First-principles data

## clean Cu(111) surface, reaction FC6H4NH2 → C6H5FN* + H* (by C-H scission), slab cell with a surface area of 0.88 nm²
r2SCAN+rVV10 results
remark: not checked against measurements
reaction energy from the separated reactants to the adsorbed products: -0.52 eV

## PSG with a 1:8 P:Si atomic ratio (modeled as Si₃₂P₄O₇₄), one He atom, most stable site in a single supercell, center 3.04 Å from the nearest unperturbed host atom, shortest guest–host distance d(He–O) = 3.08 Å, static
r2SCAN+rVV10 results
remark: the glass is a bond-switching model
highest harmonic eigenfrequency of the guest with the glass immobilised: 90 cm⁻¹
2nd highest harmonic frequency of the guest (host atoms fixed): 70 cm⁻¹

## bare W(110), reaction Hf(OiPr)4 → C12H27HfO4* + H* (by C-H scission; Hf(OiPr)4 = tetraisopropoxohafnium) at a full inhibitor layer of aniline (bound by aniline → C6H6N* + ½ H2; 2.0 per nm²), 1.48 nm² cell
r2SCAN+rVV10 results
remark: not checked against measurements
ETS − E(separated reactants): -0.63 eV
transition-state energy relative to the adsorbed state: 1.45 eV
change in transition-state energy due to the inhibitor (inhibited − uninhibited, most favorable site on each): 2.72 eV

## gas-phase dissociative electron attachment e⁻ + NHtBu → (CH3)2CNH + CH3⁻, parent molecule: tert-butylaminyl radical
PBE0-D3(BJ)//ωB97X-D3(BJ) results
remark: not checked against measurements
thermodynamic threshold energy at 0 K: 0.75 eV